First-principles data

* 4H-SiC (P63mc), N on C's site next to interstitial H, on the quasi-cubic site of C, net spin 0 μB at charge +2 and 1 μB at charge +1: DD-r2SCAN (remark: a lower electronic state was found; it has rearranged away from the named sites; one charge is never the lowest (negative U); the pair isn't bound at some charges; from an extrapolated curve; such values missed their lab check) reorganisation energy λ for q = +1, starting at the q = +2 equilibrium geometry 1.63 eV
* V_O defect in the interface region of a-SiO2 on a-InGaZnO4, interface model 2, 6.6 Å into the amorphous InGaZnO4 from interface 1, total charge +1, reaction: H in the O vacancy → the vacancy + H on a nearby anion: HISS (remark: one path at one site in one model; not checked against measurements) forward energy barrier 1.67 eV
* InGaZnO4 (R3m) with Se on 2.78% of the O sites (1.4×10²¹ cm⁻³), crystal with Ga and Zn in separate layers, periodic array of neutral dopants, site beside 1 Ga and 3 Zn, at the undoped r2SCAN lattice, site symmetry m, no spin-orbit coupling: r2SCAN (remark: not checked against measurements; another form is close in energy, and other methods may prefer it) number of free charge carriers in the host bands per impurity atom 0.00
* [Ta(C3H2O4)(OH)3(H2O)] species in an aqueous medium, octahedral, singlet, ligand bound by 2 carboxyl O; ligand, in any protonation state: malonate: ωB97M-V/SMD//B3LYP-D4 with 12 explicit outer waters total outer-water charge (IAO) 0.10 e
* IrAl (Pm-3m, No. 221), slip by [001] on (110), 3% tensile strain normal to the plane, including the work done against the constant normal stress: PBEsol on r2SCAN geometries (remark: not checked against measurements) unstable SFE with out-of-plane relaxation only 1197 mJ/m²
* gas-phase reaction TiF4 + NH3 → TiF3(NH2) + HF: CCSD(T)//PBE0-D3(BJ) (remark: not checked against measurements; the saddle lies below the separated products; the barrier from the reactants' complex may be much higher) one-step enthalpic barrier at 298 K, measured from the isolated reactants 70.5 kJ/mol
* structurally distorted (100)-oriented cubic TaN with a bare surface, surface N atom (bonded to 5 Ta, and to Al of the adsorbate; 0.5 Å below the adsorbate-free surface's top heavy atom) beside intact adsorbed AlMe3, adsorbed at an areal density of 0.65/nm²: r2SCAN+rVV10 (remark: the thin slab distorts; the surface is metastable, as it has a lower form) distance from N to its nearest bonded Ta neighbour 2.22 Å, longest N–Ta bond 2.39 Å, distance from surface N to the bonded Al atom of the adsorbate 1.91 Å
* gaseous RuF: ωB97M(2)//PBE0-D3(BJ) (remark: spin-orbit coupling is treated only roughly) energy of the sextet relative to the quartet 25.6 kJ/mol, relative energy of the broken-symmetry doublet (quartet = 0) 59.9 kJ/mol
* a-SiO2 slab with 4.1 surface OH per nm², reaction O-[C3H9Si]* + Hf(NO3)4 → O-Hf(NO3)3* + [C3H9Si]NO3 at a full inhibitor layer of (dimethylamino)trimethylsilane (bound by SiMe3(NMe2) + H* → SiC3H9* + C2H7N; 2.8 per nm²), cell footprint 1.45 nm², gas pressure set to 10 Pa: transition-state theory on rev-vdW-DF2//r2SCAN+rVV10 (remark: not checked against measurements; one patch of a glass that a learned potential made; the slab has a lower form; with estimated vibrations) log10 of the net turnover frequency in s⁻¹ at 150 °C, neglecting competing reactions -21.7, log10 of the net turnover frequency in s⁻¹ at 250 °C, neglecting competing reactions -18.0, log10 of the net turnover frequency in s⁻¹ at 350 °C, neglecting competing reactions -15.5
* osmium (P63/mmc, No. 194), point defect H(i), p(H2) = 1 bar, compound formation neglected: r2SCAN log10 of the equilibrium concentration of dissolved H in atoms per host atom at 100 °C -15.8, log10 of the equilibrium concentration of dissolved H in atoms per host atom at 400 °C -10.3, log10 of the equilibrium concentration of dissolved H in atoms per host atom at 800 °C -7.7
* layer of O adatoms on Si-terminated IrSi (011) (axes b < a < c), supercell area of 1.57 nm²: optB88-vdW//rev-vdW-DF2 (remark: not checked against measurements; the surface itself rearranges) adlayer formation energy per adsorbate at 7.6/nm², with gas-phase O2 as the reference state -2.64 eV, adlayer formation energy per adsorbate at 10.2/nm², with gas-phase O2 as the reference state -2.57 eV
* reaction Hacac* → acac* + H* on Al-terminated RuAl(100), Hacac: acetylacetone (enol), acac: acetylacetonate: harmonic transition-state theory on r2SCAN+rVV10//rev-vdW-DF2 (remark: the same calculation in rev-vdW-DF2 missed its lab check on barriers) log10 of the forward rate constant in s⁻¹ at 200 °C 1.6, log10 of the forward rate constant in s⁻¹ at 300 °C 3.6, log10 of the forward rate constant in s⁻¹ at 400 °C 5.0, log10 k_b (s⁻¹ per site, unit coverages) at 300 °C 3.7, log10 of the reactive sticking probability at 300 °C 0.0
* P at the [001] Σ13 (510) symmetric tilt grain boundary in bcc Mo, most favorable interstitial site, 1 solute per 0.76 nm² of boundary: r2SCAN (remark: this method missed its lab check) E_seg vs. substitutional solute in bulk Mo (E_seg < 0: segregation favored) -2.47 eV
* amorphous mixed oxide of indium, gallium and zinc in the atomic proportions 10:1:1, O atom (bonded to 3 In and 1 Ga; 3.21 Å from the defect) at an O vacancy holding one H (charge +1; as H on metal; the missing O was bonded to 3 In; nearest metals In at 2.1 Å, In at 2.2 Å, In at 2.3 Å, In at 3.5 Å and In at 3.8 Å): HSE06 on r2SCAN geometries (remark: such values missed their lab check; a learned potential made the glass) ¹⁷O quadrupole coupling constant (C_Q) -2.23 MHz
* [Si(C6H4O2)(OH)3]⁻(aq), trigonal bipyramidal, singlet, ligand bound by 2 phenolic O; ligand, in any protonation state: catecholate: B3LYP-D4/C-PCM with no outer waters shortest bond length from Si to the ligand's phenolic O 1.732 Å, longest bond length from Si to the ligand's phenolic O 1.873 Å, minimum Si–OH bond distance 1.680 Å, longest Si–OH bond length 1.717 Å
* an O vacancy holding one H in amorphous In-Ga oxide (In:Ga = 2:1), mean over sites: r2SCAN + transition-state theory (remark: a learned potential made the glass; not checked against measurements; in r2SCAN it would probably ionise first at some sites) log10 hopping rate [s⁻¹], easiest (lowest-E_a) H hop among metals, charge +1, 100 °C -9.9, log10 hopping rate [s⁻¹], easiest (lowest-E_a) H hop among metals, charge +1, 250 °C -3.2, log10 hopping rate [s⁻¹], easiest (lowest-E_a) H hop among metals, charge +1, 400 °C 0.5
* disordered RuO2/Ru(0001) with 3.8 OH nm⁻², a stand-in for ruthenium's native oxide, tetrakis(dimethylamido)hafnium adsorbed on a full inhibitor layer of acetic acid (bound by AcOH + OH* → C2H3O2* + H2O; 3.8 per nm²), less one molecule per cell,, surface cell area 1.57 nm²: r2SCAN+rVV10 (remark: not checked against measurements; a better pose may have been missed; one patch of a glass that a learned potential made; the reference layer relaxed to a lower form) molecular E_ads, negative for exothermic adsorption -1.11 eV
* polar orthorhombic (Pca21) ZrO2 with Ge on 6.25% of the cation sites, clamped to the polar phase's (001) plane at +1% biaxial strain, in its own lowest orientation, one quasi-random Zr30Ge2O64 cell: r2SCAN+rVV10 volume/cation 34.16 Å^3, mean biaxial stress (tension positive) 2.4 GPa
* clean GaAs(001)-β2(2×4), reaction InCH3(g) → InCH3* (adsorption of a growth species), 2.55 nm² cell: ωB97M-V//r2SCAN+rVV10 (remark: not checked against measurements) E_ads (negative for exothermic adsorption) -1.84 eV
* coherently strained Ti on Mo(110): r2SCAN+rVV10 (remark: this method missed its lab check on wetting) film growth energy per atom for ML 1 with unstrained bulk metal as the reference (negative sign = wetting) -0.56 eV, ΔE_f (ML 2) per atom vs. unstrained bulk metal 0.04 eV, ΔE_f (ML 3) per atom vs. unstrained bulk metal 0.09 eV, Δγ = (E_ML/sub − E_sub − N E_bulk)/A -1.27 J/m2, energy released per atom on forming the first monolayer from free gas-phase atoms (positive if exothermic) 5.43 eV, overlayer-to-subsurface energy difference per atom, E_sub − E_surf, for the first ML capped by one substrate layer 0.22 eV
* V_O defect in amorphous In-Ga-Zn oxide, In/Ga/Zn = 3/1/2, model 1 (168 atoms/cell): HISS + transition-state theory with r2SCAN prefactors (remark: a learned potential made the glass; not checked against measurements; corrected for the glass's own relaxation) log D (base 10, D in cm²/s) for the +2 charge state at 100 °C -19.6, log D (base 10, D in cm²/s) for the +2 charge state at 200 °C -15.5, log D (base 10, D in cm²/s) for the +2 charge state at 300 °C -12.9, log D (base 10, D in cm²/s) for the +2 charge state at 400 °C -11.1
* gas-phase reaction Pb(OiPr)2 → Pb(OH)(OiPr) + propene: ωB97M-V//PBE0-D3(BJ) (remark: not checked against measurements) ΔrH(298 K) 57.4 kJ/mol, G(products) − G(reactants) at 298 K and 1 bar 4 kJ/mol, G(products) − G(reactants) at 500 K and 1 bar -35 kJ/mol, G(products) − G(reactants) at 700 K and 1 bar -75 kJ/mol
* wurtzite Al0.75Sc0.25N with Ga on 16.7% of the cation sites, (0001) film at 0% biaxial strain, one quasi-random Al28Sc12Ga8N48 cell: r2SCAN+rVV10 (remark: this method missed its lab check) electromechanical coupling coefficient k_t² 12.9 %
* pristine Ru(0001), reaction Hf(NEtMe)4 → C12H31HfN4* + H* (by C-H scission; Hf(NEtMe)4 = tetrakis(ethylmethylamido)hafnium) at a full inhibitor layer of butanethiol (bound by BuSH → C4H9S* + ½ H2; 5.7 per nm²), surface cell area 1.57 nm²: r2SCAN+rVV10 (remark: not checked against measurements; from a constrained structure, not a true saddle) ΔE_TS (vs. separated reactants) 5.18 eV, reaction barrier from the adsorbed state 5.86 eV, shift of the transition-state energy by the inhibitor, inhibited less uninhibited surface, each at its best site 8.64 eV
* amorphous mixed oxide of indium, gallium and zinc in the atomic proportions 4:2:3, Zn atom (bonded to 4 O; 2.61 Å from the defect) at an O vacancy holding two H (charge 0; as two H on metals; the missing O was bonded to 2 In and 2 Ga; nearest metals Ga at 1.7 Å, Ga at 2.2 Å, In at 2.4 Å, In at 2.4 Å and Zn at 3.6 Å): HSE06 on r2SCAN geometries (remark: such values missed their lab check; a learned potential made the glass) ⁶⁷Zn quadrupolar coupling constant C_Q -22.1 MHz
* gas-phase ion-pair formation e⁻ + GaMe2(OEt) → GaMe(OEt)⁺ + CH3⁻ + e⁻: CCSD(T)//ωB97X-D3(BJ) (remark: not checked against measurements) thermochemical reaction threshold ΔE(0 K) 9.62 eV
* HfHNCl* → HfNCl* + H* on Hf/N-terminated HfN(100): optB88-vdW//rev-vdW-DF2 (remark: the same calculation in rev-vdW-DF2 missed its lab check; the program warned about an electronic state) forward activation barrier from the adsorbed reactant 1.09 eV
* tetragonal (P42/nmc) HfO2 with C on 3.12% of the cation sites, stress-free, one quasi-random Hf31CO64 cell: HSE06 (remark: not checked against measurements; the tetragonal cell is distorted, and is tetragonal only on average) calculated bandgap (counting any defect levels) 6.2 eV
* the reaction cyclo[CH2CH2CH2CHCH]* → cyclo[CH2CH2CHCHCH]* + H* on Ir(111): harmonic transition-state theory on optB88-vdW//rev-vdW-DF2 (remark: the same calculation in rev-vdW-DF2 missed its lab check on barriers) log10 of the forward rate constant in s⁻¹ at 200 °C 7.9, log10 of the forward rate constant in s⁻¹ at 300 °C 8.9, log10 of the forward rate constant in s⁻¹ at 400 °C 9.7, log10 k_b (s⁻¹ per site, unit coverages) at 300 °C 6.3, log10 of the reactive sticking probability at 300 °C 0.0
* the gas-phase dissociation GaCl2⁻ → GaCl + Cl⁻: ωB97M-V//ωB97X-D3(BJ) (remark: not checked against measurements) dissociation energy (T = 0 K) 1.50 eV
* aluminum antimonide (F-43m, No. 216), point defect Si(Al): DD-RSH-CAM (remark: a charge may not be stable; this method missed its lab check on levels) emission FWHM at 300 K for hole capture in charge state 0 0.22 eV
* diamond cubic silicon (Fd-3m, No. 227), (Co(i)–Ge(Si)) defect complex, charge +1, spin 1, about C2v symmetry, nucleus: Si with 4 Si at 2.36 to 2.39 Å and 1 Co at 2.75 Å, 2.75 Å from the atom with the most spin, mean of 4 alike: r2SCAN on HSE06 geometries (remark: the isotropic part lacks core polarization) ²⁹Si a_iso -7.57 MHz, silicon-29 dipolar hyperfine coupling constant (A∥ − A_iso)/2 -1.17 MHz